Relaxed structures from a DFT study of the reaction Sb(CH3)3(g) → Sb(CH3)2* + CH3* (dissociative adsorption) at two atoms of one trimer (bare As and bare As) on clean InAs(111)B-2×2

They can include metastable forms and reference structures, such as a clean host or a free molecule. Learned potentials proposed many of the starting structures, and made any amorphous part.

A slab (As48C3H27In36Sb), relaxed in r2SCAN+rVV10 with the first 45 atoms held:
115
Lattice="14.8993 0 0 7.4496 12.9031 0 0 0 30" pbc="T T F"
H 3.526 0.086 6
H 5.761 1.204 6
H 13.061 3.011 6
H 10.976 4.388 6
H 13.211 5.505 6
H 5.611 7.312 6
H 18.425 8.689 6
H 5.761 9.806 6
H 13.061 11.613 6
As 4.966 0 6.51
As 12.416 4.301 6.51
As 4.966 8.602 6.51
H 12.416 0 7.4
H 1.242 2.151 7.4
H 8.691 2.151 7.4
H 4.966 4.301 7.4
H 8.691 6.452 7.4
H 16.141 6.452 7.4
H 12.416 8.602 7.4
H 8.691 10.753 7.4
H 16.141 10.753 7.4
In 4.966 0 9.15
In 12.416 0 9.15
In 1.242 2.151 9.15
In 8.691 2.151 9.15
In 4.966 4.301 9.15
In 12.416 4.301 9.15
In 8.691 6.452 9.15
In 16.141 6.452 9.15
In 4.966 8.602 9.15
In 12.416 8.602 9.15
In 8.691 10.753 9.15
In 16.141 10.753 9.15
As 0 0 10.028
As 7.45 0 10.028
As 3.725 2.151 10.028
As 11.175 2.151 10.028
As 7.45 4.301 10.028
As 14.899 4.301 10.028
As 3.725 6.452 10.028
As 11.175 6.452 10.028
As 7.45 8.602 10.028
As 14.899 8.602 10.028
As 11.175 10.753 10.028
As 18.624 10.753 10.028
In 14.807 0.001 12.627
In 7.36 4.3 12.628
In 14.811 8.605 12.628
In 7.43 0 12.707
In 11.239 2.101 12.658
In 3.793 2.2 12.658
In 14.88 4.301 12.707
In 3.792 6.4 12.658
In 11.242 6.504 12.658
In 7.431 8.602 12.707
In 11.242 10.705 12.658
In 18.689 10.804 12.658
As 2.475 0.001 13.176
As 9.928 4.303 13.176
As 17.378 8.601 13.176
As 9.938 0 13.607
As 2.49 4.3 13.605
As 9.94 8.604 13.605
As 13.67 2.146 13.668
As 6.223 2.155 13.67
As 6.223 6.446 13.667
As 13.674 6.458 13.666
As 13.672 10.748 13.67
As 6.221 10.757 13.667
In 2.477 0.001 15.71
In 9.935 4.306 15.71
In 17.385 8.599 15.71
In 10.139 -0.001 16.305
In 13.544 1.966 16.346
In 2.7 4.296 16.299
In 6.104 6.261 16.345
In 13.556 6.643 16.344
In 10.15 8.606 16.299
In 20.996 10.938 16.345
In 6.107 2.33 16.352
In 13.553 10.575 16.352
As 4.832 0.001 16.877
As 1.3 2.04 16.881
As 8.761 2.265 16.872
As 12.289 4.308 16.888
As 8.76 6.346 16.881
As 16.212 6.558 16.881
As 19.738 8.597 16.888
As 16.208 10.639 16.872
As 8.752 10.863 16.879
As 12.395 -0.001 17.624
As 4.954 4.296 17.624
As 12.403 8.606 17.625
As 3.919 0 19.141
As 1.76 1.246 19.149
As 9.218 3.057 19.137
As 16.667 9.847 19.137
As 9.21 11.655 19.148
As 11.375 4.307 19.156
As 9.219 5.553 19.151
As 16.669 7.351 19.151
As 18.825 8.597 19.156
Sb 7.452 -0.001 20.475
H 9.871 0.884 21.387
H 5.469 1.633 21.401
H 6.993 2.539 21.375
H 14.446 10.363 21.38
H 12.92 11.267 21.403
H 17.316 12.014 21.396
C 9.283 0 21.629
C 6.533 1.585 21.627
C 13.984 11.318 21.629
H 9.029 0.007 22.689
H 6.675 1.376 22.687
H 14.125 11.528 22.689

A slab (As48C3H27In36Sb), relaxed in r2SCAN+rVV10 with the first 45 atoms held:
115
Lattice="14.8993 0 0 7.4496 12.9031 0 0 0 30" pbc="T T F"
H 3.526 0.086 6
H 5.761 1.204 6
H 13.061 3.011 6
H 10.976 4.388 6
H 13.211 5.505 6
H 5.611 7.312 6
H 18.425 8.689 6
H 5.761 9.806 6
H 13.061 11.613 6
As 4.966 0 6.51
As 12.416 4.301 6.51
As 4.966 8.602 6.51
H 12.416 0 7.4
H 1.242 2.151 7.4
H 8.691 2.151 7.4
H 4.966 4.301 7.4
H 8.691 6.452 7.4
H 16.141 6.452 7.4
H 12.416 8.602 7.4
H 8.691 10.753 7.4
H 16.141 10.753 7.4
In 4.966 0 9.15
In 12.416 0 9.15
In 1.242 2.151 9.15
In 8.691 2.151 9.15
In 4.966 4.301 9.15
In 12.416 4.301 9.15
In 8.691 6.452 9.15
In 16.141 6.452 9.15
In 4.966 8.602 9.15
In 12.416 8.602 9.15
In 8.691 10.753 9.15
In 16.141 10.753 9.15
As 0 0 10.028
As 7.45 0 10.028
As 3.725 2.151 10.028
As 11.175 2.151 10.028
As 7.45 4.301 10.028
As 14.899 4.301 10.028
As 3.725 6.452 10.028
As 11.175 6.452 10.028
As 7.45 8.602 10.028
As 14.899 8.602 10.028
As 11.175 10.753 10.028
As 18.624 10.753 10.028
In 14.813 0 12.628
In 7.358 4.298 12.628
In 14.806 8.604 12.627
In 7.444 0 12.711
In 11.235 2.092 12.661
In 3.794 2.199 12.657
In 14.881 4.302 12.704
In 3.789 6.407 12.657
In 11.238 6.498 12.657
In 7.431 8.601 12.703
In 11.246 10.705 12.657
In 18.684 10.811 12.661
As 2.48 0 13.18
As 9.925 4.296 13.178
As 17.373 8.607 13.178
As 9.942 0 13.642
As 2.491 4.3 13.598
As 9.941 8.604 13.597
As 13.672 2.147 13.659
As 6.224 2.152 13.67
As 6.221 6.447 13.661
As 13.67 6.455 13.661
As 6.222 10.755 13.659
As 13.675 10.751 13.67
In 2.485 0.001 15.714
In 9.924 4.298 15.713
In 17.372 8.609 15.713
In 13.56 1.966 16.332
In 6.097 2.335 16.348
In 2.699 4.3 16.289
In 6.096 6.271 16.336
In 13.545 6.632 16.337
In 10.148 8.606 16.288
In 13.549 10.567 16.348
In 21.008 10.936 16.334
In 10.144 0.003 16.36
As 4.834 -0.001 16.9
As 1.313 2.043 16.882
As 8.752 2.265 16.902
As 12.279 4.299 16.885
As 8.752 6.353 16.861
As 16.201 6.552 16.861
As 19.727 8.604 16.885
As 16.202 10.642 16.903
As 8.761 10.863 16.881
As 12.432 0 17.625
As 4.949 4.306 17.616
As 12.398 8.597 17.616
As 9.209 5.59 19.137
As 16.657 7.314 19.136
As 1.758 1.248 19.153
As 9.199 3.088 19.162
As 11.36 4.333 19.151
As 18.808 8.57 19.151
As 16.648 9.816 19.163
As 9.207 11.655 19.154
As 11.364 12.901 19.168
Sb 17.835 12.899 20.802
H 12.496 1.713 21.062
H 19.972 11.219 21.09
C 11.602 1.563 21.667
H 11.041 2.495 21.708
H 18.52 10.401 21.697
C 19.062 11.345 21.676
H 8.285 0.859 22.316
H 15.786 11.99 22.355
C 16.388 12.896 22.412
H 11.887 1.262 22.675
H 19.32 11.642 22.693
H 9.456 0.029 23.37

A slab (As48C3H27In36Sb), relaxed in r2SCAN+rVV10 with the first 45 atoms held:
115
Lattice="14.8993 0 0 7.4496 12.9031 0 0 0 30" pbc="T T F"
H 3.526 0.086 6
H 5.761 1.204 6
H 13.061 3.011 6
H 10.976 4.388 6
H 13.211 5.505 6
H 5.611 7.312 6
H 18.425 8.689 6
H 5.761 9.806 6
H 13.061 11.613 6
As 4.966 0 6.51
As 12.416 4.301 6.51
As 4.966 8.602 6.51
H 12.416 0 7.4
H 1.242 2.151 7.4
H 8.691 2.151 7.4
H 4.966 4.301 7.4
H 8.691 6.452 7.4
H 16.141 6.452 7.4
H 12.416 8.602 7.4
H 8.691 10.753 7.4
H 16.141 10.753 7.4
In 4.966 0 9.15
In 12.416 0 9.15
In 1.242 2.151 9.15
In 8.691 2.151 9.15
In 4.966 4.301 9.15
In 12.416 4.301 9.15
In 8.691 6.452 9.15
In 16.141 6.452 9.15
In 4.966 8.602 9.15
In 12.416 8.602 9.15
In 8.691 10.753 9.15
In 16.141 10.753 9.15
As 0 0 10.028
As 7.45 0 10.028
As 3.725 2.151 10.028
As 11.175 2.151 10.028
As 7.45 4.301 10.028
As 14.899 4.301 10.028
As 3.725 6.452 10.028
As 11.175 6.452 10.028
As 7.45 8.602 10.028
As 14.899 8.602 10.028
As 11.175 10.753 10.028
As 18.624 10.753 10.028
In 14.811 0 12.628
In 7.358 4.301 12.628
In 14.808 8.603 12.628
In 7.443 0 12.71
In 11.235 2.093 12.661
In 3.794 2.199 12.657
In 14.88 4.301 12.704
In 3.788 6.406 12.657
In 11.238 6.498 12.657
In 7.43 8.602 12.704
In 11.244 10.705 12.657
In 18.684 10.811 12.661
As 2.478 0 13.18
As 9.925 4.297 13.179
As 17.374 8.607 13.179
As 9.943 0 13.641
As 2.491 4.3 13.597
As 9.941 8.604 13.597
As 13.671 2.147 13.662
As 6.224 2.152 13.667
As 6.22 6.448 13.662
As 13.67 6.455 13.662
As 6.221 10.756 13.661
As 13.674 10.75 13.667
In 2.484 0.001 15.714
In 9.925 4.299 15.714
In 17.373 8.606 15.713
In 13.557 1.964 16.337
In 6.098 2.337 16.344
In 2.698 4.3 16.288
In 6.092 6.273 16.338
In 13.544 6.631 16.338
In 10.148 8.604 16.288
In 13.547 10.566 16.344
In 21.007 10.939 16.336
In 10.141 0 16.361
As 4.836 -0.001 16.892
As 1.311 2.043 16.881
As 8.75 2.264 16.897
As 12.279 4.297 16.889
As 8.75 6.353 16.861
As 16.201 6.551 16.862
As 19.727 8.607 16.89
As 16.199 10.639 16.897
As 8.761 10.862 16.88
As 12.428 -0.001 17.63
As 4.949 4.304 17.616
As 12.398 8.598 17.615
As 9.206 5.588 19.136
As 16.655 7.317 19.138
As 1.765 1.248 19.151
As 9.191 3.086 19.158
As 11.354 4.325 19.153
As 18.803 8.581 19.155
As 16.639 9.819 19.159
As 9.213 11.656 19.151
As 11.37 12.902 19.159
Sb 10.291 -0.001 20.818
H 12.423 1.677 21.134
H 19.804 11.149 21.187
C 11.509 1.549 21.713
H 10.965 2.492 21.732
H 18.31 10.406 21.789
C 18.892 11.326 21.755
H 8.175 0.951 22.251
H 15.58 12.081 22.266
C 8.777 0.05 22.362
H 11.759 1.249 22.731
H 19.145 11.638 22.768
H 9.254 0.046 23.342

A slab (As48C3H27In36Sb), relaxed in r2SCAN+rVV10 with the first 45 atoms held:
115
Lattice="14.8993 0 0 7.4496 12.9031 0 0 0 30" pbc="T T F"
H 3.526 0.086 6
H 5.761 1.204 6
H 13.061 3.011 6
H 10.976 4.388 6
H 13.211 5.505 6
H 5.611 7.312 6
H 18.425 8.689 6
H 5.761 9.806 6
H 13.061 11.613 6
As 4.966 0 6.51
As 12.416 4.301 6.51
As 4.966 8.602 6.51
H 12.416 0 7.4
H 1.242 2.151 7.4
H 8.691 2.151 7.4
H 4.966 4.301 7.4
H 8.691 6.452 7.4
H 16.141 6.452 7.4
H 12.416 8.602 7.4
H 8.691 10.753 7.4
H 16.141 10.753 7.4
In 4.966 0 9.15
In 12.416 0 9.15
In 1.242 2.151 9.15
In 8.691 2.151 9.15
In 4.966 4.301 9.15
In 12.416 4.301 9.15
In 8.691 6.452 9.15
In 16.141 6.452 9.15
In 4.966 8.602 9.15
In 12.416 8.602 9.15
In 8.691 10.753 9.15
In 16.141 10.753 9.15
As 0 0 10.028
As 7.45 0 10.028
As 3.725 2.151 10.028
As 11.175 2.151 10.028
As 7.45 4.301 10.028
As 14.899 4.301 10.028
As 3.725 6.452 10.028
As 11.175 6.452 10.028
As 7.45 8.602 10.028
As 14.899 8.602 10.028
As 11.175 10.753 10.028
As 18.624 10.753 10.028
In 14.796 0.014 12.634
In 7.388 4.309 12.634
In 14.831 8.631 12.612
In 7.434 0.003 12.698
In 11.237 2.113 12.664
In 3.78 2.183 12.652
In 14.872 4.292 12.698
In 3.806 6.394 12.662
In 11.217 6.484 12.662
In 7.433 8.601 12.711
In 11.224 10.681 12.665
In 18.701 10.801 12.655
As 17.394 8.598 13.175
As 9.915 12.888 13.184
As 9.931 4.291 13.289
As 6.215 2.157 13.629
As 2.482 4.292 13.581
As 13.685 6.482 13.576
As 9.929 8.578 13.647
As 13.668 10.758 13.647
As 17.392 12.898 13.586
As 13.661 2.157 13.702
As 6.237 6.444 13.689
As 6.228 10.759 13.67
In 17.408 8.587 15.708
In 9.913 12.863 15.719
In 9.939 4.283 15.847
In 13.595 6.665 16.215
In 6.053 2.312 16.287
In 2.659 4.29 16.264
In 13.546 10.558 16.314
In 20.99 10.941 16.349
In 17.576 12.878 16.277
In 13.543 1.983 16.402
In 6.111 6.25 16.374
In 10.139 8.541 16.361
As 1.303 2.014 16.89
As 8.679 2.179 16.863
As 12.373 4.392 16.889
As 16.215 6.558 16.866
As 19.749 8.594 16.904
As 16.204 10.617 16.864
As 8.748 10.825 16.903
As 12.271 12.883 16.879
As 8.741 6.274 17.078
As 4.906 4.276 17.569
As 12.445 8.574 17.589
As 19.82 12.897 17.624
As 11.76 5.303 19.092
As 16.656 7.341 19.142
As 16.653 9.837 19.139
As 1.771 1.228 19.16
As 9.099 2.767 19.188
As 18.812 8.597 19.163
As 9.218 11.636 19.165
As 11.377 12.882 19.153
As 9.293 5.253 19.281
H 6.538 3.145 19.472
H 14.978 4.189 19.506
H 7.029 1.469 19.831
C 7.292 2.522 19.949
Sb 12.607 3.178 20.441
C 14.55 4.16 20.509
H 14.441 5.175 20.89
H 7.35 2.759 21.011
H 15.214 3.59 21.158
C 11.99 3.949 22.375
H 12.187 5.018 22.43
H 10.929 3.759 22.528
H 12.559 3.433 23.149

A slab (As48C3H27In36Sb), relaxed in r2SCAN+rVV10 with the first 45 atoms held:
115
Lattice="14.8993 0 0 7.4496 12.9031 0 0 0 30" pbc="T T F"
H 3.526 0.086 6
H 5.761 1.204 6
H 13.061 3.011 6
H 10.976 4.388 6
H 13.211 5.505 6
H 5.611 7.312 6
H 18.425 8.689 6
H 5.761 9.806 6
H 13.061 11.613 6
As 4.966 0 6.51
As 12.416 4.301 6.51
As 4.966 8.602 6.51
H 12.416 0 7.4
H 1.242 2.151 7.4
H 8.691 2.151 7.4
H 4.966 4.301 7.4
H 8.691 6.452 7.4
H 16.141 6.452 7.4
H 12.416 8.602 7.4
H 8.691 10.753 7.4
H 16.141 10.753 7.4
In 4.966 0 9.15
In 12.416 0 9.15
In 1.242 2.151 9.15
In 8.691 2.151 9.15
In 4.966 4.301 9.15
In 12.416 4.301 9.15
In 8.691 6.452 9.15
In 16.141 6.452 9.15
In 4.966 8.602 9.15
In 12.416 8.602 9.15
In 8.691 10.753 9.15
In 16.141 10.753 9.15
As 0 0 10.028
As 7.45 0 10.028
As 3.725 2.151 10.028
As 11.175 2.151 10.028
As 7.45 4.301 10.028
As 14.899 4.301 10.028
As 3.725 6.452 10.028
As 11.175 6.452 10.028
As 7.45 8.602 10.028
As 14.899 8.602 10.028
As 11.175 10.753 10.028
As 18.624 10.753 10.028
In 14.801 0.002 12.628
In 3.774 2.189 12.648
In 7.396 4.308 12.635
In 14.824 8.605 12.62
In 7.436 0.009 12.694
In 11.235 2.113 12.664
In 14.871 4.297 12.698
In 3.813 6.399 12.664
In 11.217 6.477 12.665
In 7.428 8.609 12.706
In 11.228 10.684 12.664
In 18.69 10.808 12.656
As 17.39 8.598 13.175
As 9.919 12.889 13.182
As 9.935 4.288 13.314
As 9.938 0.003 13.601
As 6.207 2.16 13.616
As 2.482 4.3 13.579
As 13.671 6.465 13.624
As 9.926 8.58 13.629
As 13.676 10.756 13.632
As 13.671 2.147 13.671
As 6.249 6.449 13.684
As 6.216 10.76 13.67
In 17.411 8.598 15.708
In 9.907 12.865 15.716
In 9.959 4.275 15.876
In 10.121 0.009 16.299
In 6.04 2.316 16.272
In 2.668 4.305 16.26
In 13.578 6.682 16.279
In 10.121 8.566 16.334
In 13.568 10.612 16.293
In 20.974 10.96 16.349
In 13.569 1.994 16.356
In 6.152 6.271 16.369
As 1.323 2.025 16.886
As 8.646 2.197 16.877
As 12.399 4.361 16.925
As 16.213 6.573 16.87
As 19.754 8.605 16.903
As 16.217 10.632 16.869
As 8.721 10.835 16.885
As 12.261 12.898 16.879
As 8.795 6.282 17.111
As 4.927 4.305 17.549
As 12.425 8.651 17.544
As 12.381 0.034 17.614
As 16.664 7.351 19.143
As 16.657 9.846 19.144
As 9.191 11.635 19.15
As 1.779 1.228 19.157
As 8.925 2.788 19.227
As 18.818 8.606 19.162
As 11.371 12.863 19.157
As 11.726 4.391 19.278
As 9.371 5.249 19.311
H 12.482 6.881 19.514
H 13.81 5.728 19.792
C 12.752 5.931 19.969
Sb 6.442 2.43 20.123
H 6.063 5.096 20.541
H 12.571 5.968 21.043
C 6.253 4.278 21.233
H 7.664 0.378 21.459
C 7.216 1.305 21.816
H 7.163 4.465 21.799
H 5.408 4.176 21.914
H 7.961 1.89 22.352
H 6.385 1.066 22.48

A slab (As48C3H27In36Sb), relaxed in r2SCAN+rVV10 with the first 45 atoms held:
115
Lattice="14.8993 0 0 7.4496 12.9031 0 0 0 30" pbc="T T F"
H 3.526 0.086 6
H 5.761 1.204 6
H 13.061 3.011 6
H 10.976 4.388 6
H 13.211 5.505 6
H 5.611 7.312 6
H 18.425 8.689 6
H 5.761 9.806 6
H 13.061 11.613 6
As 4.966 0 6.51
As 12.416 4.301 6.51
As 4.966 8.602 6.51
H 12.416 0 7.4
H 1.242 2.151 7.4
H 8.691 2.151 7.4
H 4.966 4.301 7.4
H 8.691 6.452 7.4
H 16.141 6.452 7.4
H 12.416 8.602 7.4
H 8.691 10.753 7.4
H 16.141 10.753 7.4
In 4.966 0 9.15
In 12.416 0 9.15
In 1.242 2.151 9.15
In 8.691 2.151 9.15
In 4.966 4.301 9.15
In 12.416 4.301 9.15
In 8.691 6.452 9.15
In 16.141 6.452 9.15
In 4.966 8.602 9.15
In 12.416 8.602 9.15
In 8.691 10.753 9.15
In 16.141 10.753 9.15
As 0 0 10.028
As 7.45 0 10.028
As 3.725 2.151 10.028
As 11.175 2.151 10.028
As 7.45 4.301 10.028
As 14.899 4.301 10.028
As 3.725 6.452 10.028
As 11.175 6.452 10.028
As 7.45 8.602 10.028
As 14.899 8.602 10.028
As 11.175 10.753 10.028
As 18.624 10.753 10.028
In 3.777 2.188 12.65
In 7.391 4.309 12.634
In 14.826 8.612 12.619
In 22.255 12.902 12.623
In 7.435 0.004 12.699
In 11.23 2.113 12.662
In 14.867 4.301 12.695
In 3.814 6.404 12.663
In 11.214 6.477 12.667
In 7.429 8.606 12.708
In 11.231 10.682 12.664
In 18.691 10.811 12.659
As 17.391 8.601 13.179
As 9.922 12.888 13.178
As 9.929 4.287 13.311
As 9.936 0.004 13.608
As 6.211 2.16 13.623
As 17.378 4.303 13.565
As 13.672 6.472 13.622
As 9.925 8.581 13.632
As 13.674 10.753 13.646
As 13.671 2.144 13.654
As 6.248 6.447 13.692
As 6.221 10.762 13.668
In 17.421 8.61 15.713
In 9.922 12.873 15.711
In 9.933 4.265 15.873
In 2.645 4.313 16.24
In 10.109 0.007 16.308
In 13.564 1.98 16.332
In 6.044 2.332 16.277
In 13.585 6.692 16.277
In 10.129 8.559 16.339
In 13.55 10.581 16.312
In 20.994 10.972 16.347
In 6.149 6.265 16.382
As 1.314 2.026 16.87
As 8.642 2.197 16.923
As 12.402 4.352 16.857
As 16.219 6.588 16.876
As 19.775 8.617 16.888
As 16.209 10.632 16.873
As 8.744 10.844 16.895
As 12.275 12.899 16.876
As 8.794 6.278 17.119
As 4.888 4.304 17.538
As 12.38 0.034 17.611
As 12.413 8.62 17.59
As 1.776 1.25 19.147
H 15.218 4.268 19.115
As 16.701 7.369 19.148
As 18.852 8.633 19.15
As 16.681 9.859 19.145
As 11.377 12.893 19.147
As 11.716 4.292 19.186
As 9.214 11.657 19.156
As 8.915 2.793 19.287
As 9.407 5.255 19.316
H 6.384 3.413 19.51
H 6.694 1.675 19.745
C 7.059 2.683 19.951
C 14.877 4.406 20.142
Sb 13.435 6.036 20.202
H 14.418 3.485 20.504
H 15.732 4.664 20.768
H 7.11 2.829 21.031
C 12.783 5.586 22.225
H 12.669 4.509 22.342
H 11.835 6.084 22.421
H 13.534 5.956 22.922
